According to B2GP-PLYP-D3(BJ)//ωB97X-D3(BJ), gaseous HfCp(NH2)3 (name: triamido(cyclopentadienyl)hafnium) (remark: not checked against measurements) has a vertical IE of 8.58 eV and an AIE of 7.85 eV.
According to r²SCAN-D4//ωB97X-D3(BJ), gaseous Rh(O)H (name: hydridooxorhodium) (remark: not checked against measurements) has a vertical IE of 9.17 eV, an AIE of 9.03 eV and an EA (vertical) of 1.64 eV.
At the B2GP-PLYP-D3(BJ)//ωB97X-D3(BJ) level, gaseous CuCp(NH3) (name: ammine(cyclopentadienyl)copper) (remark: not checked against measurements) shows a vertical IE of 6.84 eV and an AIE of 6.76 eV.
According to r²SCAN-D4//ωB97X-D3(BJ), gaseous TiF4(OH2) (name: aquatetrafluorotitanium) (remark: not checked against measurements) has a vertical IE of 12.69 eV, an EA (vertical) of 0.40 eV, an electron affinity (adiabatic, anion in loosely held pieces) of 1.17 eV and a vertical detachment energy of the anion (weakly bound fragments) of 2.60 eV.
At the r²SCAN-D4//ωB97X-D3(BJ) level, gaseous Ru(OMe) (name: methoxoruthenium) (remark: not checked against measurements) shows a vertical IE of 7.34 eV and an AIE of 7.25 eV.
At the r²SCAN-D4//ωB97X-D3(BJ) level, gaseous SnBr2I (name: dibromoiodotin) (remark: not checked against measurements) shows a vertical IE of 8.70 eV, an AIE of 8.13 eV and an adiabatic electron affinity (AEA) of 3.85 eV.
At the r²SCAN-D4//ωB97X-D3(BJ) level, gaseous GaMe(nPr) (name: methyl(propyl)gallium) (remark: not checked against measurements) shows a vertical IE of 6.85 eV, an AIE of 5.81 eV, an EA (vertical) of 0.47 eV, an adiabatic electron affinity (AEA) of 0.95 eV and an anion vertical electron detachment energy (VEDE) of 1.21 eV.
According to ωB97M-V//ωB97X-D3(BJ), gaseous RuMe4 (name: tetramethylruthenium) (remark: not checked against measurements) has a vertical IE of 7.57 eV, an AIE of 7.48 eV, an adiabatic electron affinity (AEA) of 0.43 eV and an anion vertical electron detachment energy (VEDE) of 1.52 eV.
At the B2GP-PLYP-D3(BJ)//ωB97X-D3(BJ) level, gaseous IrF3Cl (name: chlorotrifluoroiridium) (remark: not checked against measurements) shows a vertical IE of 11.98 eV, an EA (vertical) of 4.11 eV, an adiabatic electron affinity (AEA) of 4.35 eV and an anion vertical electron detachment energy (VEDE) of 4.59 eV.
According to B2GP-PLYP-D3(BJ)//ωB97X-D3(BJ), gaseous PbOCl (name: chlorooxolead) (remark: not checked against measurements) has a vertical IE of 10.36 eV, a first adiabatic ionization energy (cation relaxes to a rearranged structure) of 8.34 eV, an EA (vertical) of 2.89 eV, an adiabatic electron affinity (AEA) of 3.28 eV and an anion vertical electron detachment energy (VEDE) of 3.75 eV.
At the r²SCAN-D4//ωB97X-D3(BJ) level, gaseous Si(NMe2)2(OiPr) (name: bis(dimethylamido)(isopropoxo)silicon) (remark: not checked against measurements) shows a vertical IE of 6.64 eV, an AIE of 5.29 eV, an EA (vertical) of 0.19 eV, an adiabatic electron affinity (AEA) of 1.01 eV and an anion vertical electron detachment energy (VEDE) of 1.61 eV.
At the PBE0-D3(BJ)//ωB97X-D3(BJ) level, gaseous B(CO) (name: carbonylboron) (remark: not checked against measurements) shows a vertical IE of 9.99 eV, an AIE of 9.23 eV, an EA (vertical) of 1.50 eV, an adiabatic electron affinity (AEA) of 1.63 eV and an anion vertical electron detachment energy (VEDE) of 1.71 eV.